Simulation summary

- hafnium zirconate [Pc, No. 7], complex formed by gallium on the hafnium site and an oxygen vacancy defect, polar orthorhombic phase, Hf and Zr in alternate (001) planes, charge -2, spin 1/2, on the O site with 2 Hf and 1 Zr at a mean 2.11 Å, about C1 symmetry, nucleus: Zr with 7 O at 2.05 to 2.30 Å, with the most spin: PBEsol on HSE06 geometries (remark: not checked against measurements) quadrupole interaction constant eQV_zz/h for zirconium-91 24.2 MHz
- m-zirconium(IV) oxide, selenium on the oxygen site, charge -1, spin 1/2, on the O site with 3 Zr at a mean 2.09 Å, about C1 symmetry, nucleus: Zr with 7 O at 2.06 to 2.31 Å, 5.59 Å from the atom with the most spin: HSE (remark: not checked against measurements) quadrupole interaction constant eQV_zz/h for zirconium-91 -25.8 MHz, EFG asymmetry parameter η 0.33